{"formula": "α-cristobalite SiO2(101) with 4.9 single silanols per nm²", "case": "reaction O-SiMe2(NMe2)* + H2O2 → O-SiMe(NMe2)(OMe)* + H2O (oxidant's insertion; following O-H* + SiMe2(NMe2)2 → O-SiMe2(NMe2)* + HNMe2; the grafted Si is bonded to one O of the surface), 1.63 nm² cell", "xc": "ωB97M-V//r²SCAN+rVV10 with a CCSD(T) cluster correction", "remark": "not checked against measurements", "adsorption energy before reaction (negative if bound) [eV]": -0.65, "net reaction energy including product desorption, from separated reactants to separated products [eV]": -3.71, "reaction energy from separated reactants to adsorbed products, before desorption [eV]": -4.43, "desorption energy of the gaseous product [eV]": 0.72}
{"formula": "Si(100)-2×1 surface with one OH and one H per dimer and all OH groups aligned on one side of the row", "case": "reaction O-H* + ZrCl4 → O-ZrCl3* + HCl (first ligand exchange), 1.18 nm² surface cell", "xc": "RPBE//r²SCAN+rVV10", "remark": "not checked against measurements", "reactant adsorption energy (negative if bound) [eV]": 0.20, "reaction energy after byproduct desorption, relative to the separated reactants [eV]": 0.15, "reaction energy from isolated reactants to adsorbed products (before desorption) [eV]": 0.51, "desorption energy of the gas-phase product [eV]": -0.36}
{"formula": "clean Si0.5Ge0.5(001)-2×1, strained to the lattice of Si (−2.0%)", "case": "reaction SiH4(g) → SiH3* + H* (dissociative adsorption) at the two atoms of one dimer (bare Si and bare Si), 2.36 nm² cell", "xc": "HSE06-D3(BJ)//r²SCAN+rVV10", "remark": "not checked against measurements; one random arrangement of the alloy", "adsorption energy before reaction (negative if bound) [eV]": -0.64, "reaction energy relative to the separated reactants [eV]": -2.23}
{"formula": "bare monoclinic HfO2(-111)", "case": "etch step COF2(g) → COF (on 1 Hf and 1 O) + F (on 1 Hf) (COF2 breaking its C-F bond), 1.31 nm² cell", "xc": "HSE06-D3(BJ)//r²SCAN+rVV10", "remark": "not checked against measurements", "adsorption energy before reaction (negative if bound) [eV]": -0.70, "reaction energy from the separated reactants to the product [eV]": -3.00}